Computed values

[RPBE on rescaled r2SCAN geometries] Mo [Im-3m], interstitial-substitutional C-F pair, with F replacing Mo and displaced from the ideal lattice site,, supercell: 108 sites, separation: 2.51 Å, shared host neighbors: none, Mo neighbors: 5 for C, 5 for F (remark: not checked against measurements; may include binding to the vacancy beside F; the interaction reaches far, so further shells and periodic images may matter): binding energy (positive for attraction) = 1.336 eV
[LAK on r2SCAN geometries] a-In–Ga–Zn–O with cation ratio In:Ga:Zn = 1:3:2, O atom (bonded to 1 In and 2 Ga; 3.75 Å from the defect) at interstitial H (charge +1; as a hydroxyl; nearest metals Ga at 2.4 Å, In at 2.5 Å, In at 2.5 Å, Zn at 2.7 Å and Ga at 2.9 Å) (remark: such values missed their lab check; a learned potential made the glass): C_Q(¹⁷O) = 4.73 MHz
[HISS] a Ga dangling bond (backed by three N) with added NH2 near the interface of Al2O3 on Al0.25Ga0.75N(0001), 0.8 Å into the Al0.25Ga0.75N from interface 1, the Ga face, (0001), of Al0.25Ga0.75N against Al2O3 (remark: one site in one model; the site was built around H, so may be tight; a lower structure may be missing; the passivant also bonds to other atoms; its depth differs with its charge; not checked against measurements): energy of the passivation reaction with N2 and H2 molecules as atom reservoirs, Fermi level at the mid-gap of Al0.25Ga0.75N, exothermic < 0 = -0.75 eV, defect passivation reaction energy from NH3 evolving 1/2 H2, exothermic negative, EF at midgap of Al0.25Ga0.75N = 0.48 eV
[PBEsol on r2SCAN geometries] tin in place of an molybdenum atom in amorphous Mo2C, site average (remark: not checked against measurements; a learned potential made the glass; only 2 sites gave a value; sites were chosen for an easy hop of the host's atom): activation barrier for a jump into an adjacent vacant Mo site = 0.57 eV